Calculations on triclinic C6H6N2O2Te (#2) (ε_biax = +2% in the (001) plane, all other strains zero) with r2SCAN+D3(BJ) yield an effective mass of electrons of 2.10 m_0.
Calculations on triclinic C28H12F4N4O2S2 (#2) (pressurized to 1 GPa) with r2SCAN+D3(BJ) (remark: doubtful: the cell isn't fully relaxed) yield an effective mass of electrons of 1.59 m_0.
With r2SCAN+D3(BJ), we obtain for AlBiO3 (C2/m) (+2% biaxial strain in the (001) plane) an effective mass of electrons of 0.75 m_0.
With GGA-PBEsol, we obtain for monoclinic BaSb3 (#14) (remark: doubtful: the gap is so narrow that the bands may be inverted) an effective mass of electrons of 0.31 m_0.